[r²SCAN+rVV10] H1 N1 O3 (P21/c): me* (DOS) = 7.9 mₑ, effective density of states in the conduction band at 300 K = 5.6e+20 cm⁻³, ΔE to next CB = 0.00 eV, mh* = 8.1 mₑ, m*_DOS,h = 15 mₑ, effective density of states in the valence band at 300 K = 1.5e+21 cm⁻³
[r2SCAN] Ca8 H1 P5 (I-4): me* (DOS) = 3.6 mₑ, effective density of states in the conduction band at 300 K = 1.7e+20 cm⁻³, ΔE to next CB = 0.18 eV, mh* = 0.99 mₑ, m*_DOS,h = 1.9 mₑ, effective density of states in the valence band at 300 K = 6.8e+19 cm⁻³
[r²SCAN+rVV10] Ba1 In2 Se4 (Cccm): me* (DOS) = 0.51 mₑ, effective density of states in the conduction band at 300 K = 9.1e+18 cm⁻³, ΔE to next CB = 0.61 eV, mh* = 1.2 mₑ, m*_DOS,h = 2.5 mₑ, effective density of states in the valence band at 300 K = 1e+20 cm⁻³
[r²SCAN+rVV10] C8H16F4O2Te (P-1): me* (DOS) = 7.9 mₑ, effective density of states in the conduction band at 300 K = 5.6e+20 cm⁻³, ΔE to next CB = 0.00 eV, mh* = 3.6 mₑ, m*_DOS,h = 3.6 mₑ, effective density of states in the valence band at 300 K = 1.7e+20 cm⁻³
[r2SCAN] Ag2 Li1 S4 U1 (P2/m): me* (DOS) = 3.9 mₑ, effective density of states in the conduction band at 300 K = 1.9e+20 cm⁻³, separation between the lowest conduction band and the next one of the same spin = 0.04 eV, mh* = 0.55 mₑ, m*_DOS,h = 0.69 mₑ, effective density of states in the valence band at 300 K = 1.4e+19 cm⁻³
[r²SCAN+U] Co2 O5 P1 (C2/c): me* (DOS) = 9.4 mₑ, effective density of states in the conduction band at 300 K = 7.3e+20 cm⁻³, separation between the lowest conduction band and the next one of the same spin = 0.05 eV, mh* = 2.2 mₑ, m*_DOS,h = 3.8 mₑ, effective density of states in the valence band at 300 K = 1.9e+20 cm⁻³
[r2SCAN] Ca1 F8 Y2 (Fmm2): me* (DOS) = 0.64 mₑ, effective density of states in the conduction band at 300 K = 1.3e+19 cm⁻³, ΔE to next CB = 0.53 eV, mh* = 24 mₑ, m*_DOS,h = 22 mₑ, effective density of states in the valence band at 300 K = 2.5e+21 cm⁻³
[r2SCAN] Al1 F6 La1 (R-3m): me* (DOS) = 35 mₑ, effective density of states in the conduction band at 300 K = 5.3e+21 cm⁻³, ΔE to next CB = 0.00 eV, mh* = 2.5 mₑ, m*_DOS,h = 3.2 mₑ, effective density of states in the valence band at 300 K = 1.4e+20 cm⁻³
[r2SCAN] K4 O21 Te2 U5 (P-1): me* (DOS) = 27 mₑ, effective density of states in the conduction band at 300 K = 3.6e+21 cm⁻³, ΔE to next CB = 0.00 eV, mh* = 5.4 mₑ, m*_DOS,h = 4.6 mₑ, effective density of states in the valence band at 300 K = 2.5e+20 cm⁻³
[r²SCAN+U] Ca2Fe22O33 (P1): me* (DOS) = 2.1 mₑ, effective density of states in the conduction band at 300 K = 7.7e+19 cm⁻³, separation between the lowest conduction band and the next one of the same spin = 0.05 eV, energy distance to the bottom of the conduction band of opposite spin = 0.52 eV, mh* = 13 mₑ, m*_DOS,h = 6.6 mₑ
[r²SCAN+rVV10] Hg1 I4 K2 Sn1 (C2/m): me* (DOS) = 1.7 mₑ, effective density of states in the conduction band at 300 K = 5.6e+19 cm⁻³, ΔE to next CB = 0.63 eV, mh* = 0.92 mₑ, m*_DOS,h = 1.6 mₑ, effective density of states in the valence band at 300 K = 4.9e+19 cm⁻³
[r²SCAN+rVV10] Br4 Os1 (Pbca): me* (DOS) = 9.1 mₑ, effective density of states in the conduction band at 300 K = 6.9e+20 cm⁻³, separation between the lowest conduction band and the next one of the same spin = 0.00 eV, mh* = 6.7 mₑ, m*_DOS,h = 6.3 mₑ, effective density of states in the valence band at 300 K = 3.9e+20 cm⁻³
[r²SCAN+rVV10] C9H5NO3 (Pbcn): me* (DOS) = 5.9 mₑ, effective density of states in the conduction band at 300 K = 3.6e+20 cm⁻³, ΔE to next CB = 0.00 eV, mh* = 17 mₑ, m*_DOS,h = 15 mₑ, effective density of states in the valence band at 300 K = 1.4e+21 cm⁻³
[r²SCAN+rVV10] Br2 Pd1 Se6 (P-1): me* (DOS) = 3.7 mₑ, effective density of states in the conduction band at 300 K = 1.8e+20 cm⁻³, ΔE to next CB = 0.63 eV, mh* = 1.3 mₑ, m*_DOS,h = 1.5 mₑ, effective density of states in the valence band at 300 K = 4.8e+19 cm⁻³
[r2SCAN] huntite-type GdAl3(BO3)4: me* (DOS) = 27 mₑ, effective density of states in the conduction band at 300 K = 3.5e+21 cm⁻³, separation between the lowest conduction band and the next one of the same spin = 0.00 eV, energy distance to the bottom of the conduction band of opposite spin = 1.46 eV, mh* = 25 mₑ, m*_DOS,h = 20 mₑ
[r²SCAN+U] F8 Na2 Ni1 Pd1 (Cmmm): me* (DOS) = 11 mₑ, effective density of states in the conduction band at 300 K = 9.7e+20 cm⁻³, separation between the lowest conduction band and the next one of the same spin = 0.19 eV, energy distance to the bottom of the conduction band of opposite spin = 0.03 eV, mh* = 12 mₑ, m*_DOS,h = 12 mₑ
[r²SCAN+U] Mn1 Np1 O6 Pa1 (C2/c): me* (DOS) = 7.0 mₑ, effective density of states in the conduction band at 300 K = 4.7e+20 cm⁻³, separation between the lowest conduction band and the next one of the same spin = 0.00 eV, energy distance to the bottom of the conduction band of opposite spin = 0.62 eV, mh* = 19 mₑ, m*_DOS,h = 8.8 mₑ
[r²SCAN+U] NiSb(PO4)2 (P21/m): me* (DOS) = 4.1 mₑ, effective density of states in the conduction band at 300 K = 2.1e+20 cm⁻³, separation between the lowest conduction band and the next one of the same spin = 0.18 eV, mh* = 3.5 mₑ, m*_DOS,h = 7.0 mₑ, effective density of states in the valence band at 300 K = 4.6e+20 cm⁻³
[r²SCAN+rVV10] C13H15ClO7 (P1): me* (DOS) = 3.7 mₑ, effective density of states in the conduction band at 300 K = 1.8e+20 cm⁻³, ΔE to next CB = 0.60 eV, mh* = 4.8 mₑ, m*_DOS,h = 5.2 mₑ, effective density of states in the valence band at 300 K = 3e+20 cm⁻³
[r²SCAN+rVV10] Ag1 Cl7 Cs2 (I4/mmm): me* (DOS) = 1.9 mₑ, effective density of states in the conduction band at 300 K = 6.8e+19 cm⁻³, ΔE to next CB = 1.60 eV, mh* = 1.8 mₑ, m*_DOS,h = 9.9 mₑ, effective density of states in the valence band at 300 K = 7.8e+20 cm⁻³
[r2SCAN] Ga2 O3 (Pbcn): me* (DOS) = 0.24 mₑ, effective density of states in the conduction band at 300 K = 2.9e+18 cm⁻³, ΔE to next CB = 3.34 eV, mh* = 3.4 mₑ, m*_DOS,h = 12 mₑ, effective density of states in the valence band at 300 K = 1e+21 cm⁻³
[r2SCAN] Au1 Cs1 H3 Rb1 (P63/mmc): me* (DOS) = 1.6 mₑ, effective density of states in the conduction band at 300 K = 4.9e+19 cm⁻³, ΔE to next CB = 0.15 eV, mh* = 1.2 mₑ, m*_DOS,h = 1.7 mₑ, effective density of states in the valence band at 300 K = 5.7e+19 cm⁻³
[r²SCAN+U] Fe1 Mn2 O6 Ta1 (R3): me* (DOS) = 19 mₑ, effective density of states in the conduction band at 300 K = 2.1e+21 cm⁻³, separation between the lowest conduction band and the next one of the same spin = 0.00 eV, mh* = 11 mₑ, m*_DOS,h = 18 mₑ, effective density of states in the valence band at 300 K = 1.9e+21 cm⁻³
[r2SCAN] Li2 O4 U1 (Pnma): me* (DOS) = 40 mₑ, effective density of states in the conduction band at 300 K = 6.4e+21 cm⁻³, ΔE to next CB = 0.00 eV, mh* = 3.5 mₑ, m*_DOS,h = 9.3 mₑ, effective density of states in the valence band at 300 K = 7.2e+20 cm⁻³